DFT results

1. Ni7Ge (#225): r2SCAN R(450 nm) 61 %, R(550 nm) 62 %, R(633 nm) 63 %, R(650 nm) 64 %
2. ordered LaSe0.25S0.75 (#65): r2SCAN+rVV10 R(450 nm) 20 %, R(550 nm) 23 %, R(633 nm) 62 %, R(650 nm) 66 %
3. TlAgCd2F8 (Pmmm): r2SCAN R(450 nm) 8 %, R(550 nm) 7 %, R(633 nm) 7 %, R(650 nm) 7 %
4. Sc2Ni2Au (#127): r2SCAN R(450 nm) 50 %, R(550 nm) 53 %, R(633 nm) 56 %, R(650 nm) 56 %
5. Zr4Cu3As8 (#115): r2SCAN R(450 nm) 48 %, R(550 nm) 54 %, R(633 nm) 57 %, R(650 nm) 57 %
6. TaNbNiRh (#99): r2SCAN R(450 nm) 58 %, R(550 nm) 57 %, R(633 nm) 56 %, R(650 nm) 57 %
7. TaNb4W4 (#139): r2SCAN R(450 nm) 54 %, R(550 nm) 56 %, R(633 nm) 58 %, R(650 nm) 58 %
8. SrLaPtAu (#38): r2SCAN R(450 nm) 45 %, R(550 nm) 38 %, R(633 nm) 34 %, R(650 nm) 36 %
9. D019 Ti3In (P63/mmc): r2SCAN R(450 nm) 51 %, R(550 nm) 49 %, R(633 nm) 54 %, R(650 nm) 54 %
10. ordered BaMg0.5Zn0.5Bi2 (#119): r2SCAN+rVV10 R(450 nm) 46 %, R(550 nm) 36 %, R(633 nm) 30 %, R(650 nm) 29 %
11. Zr3NiIr2InGa2 (Amm2): r2SCAN R(450 nm) 52 %, R(550 nm) 50 %, R(633 nm) 54 %, R(650 nm) 54 %
12. YMgPt2Zn2 (P-3m1): r2SCAN R(450 nm) 46 %, R(550 nm) 63 %, R(633 nm) 61 %, R(650 nm) 61 %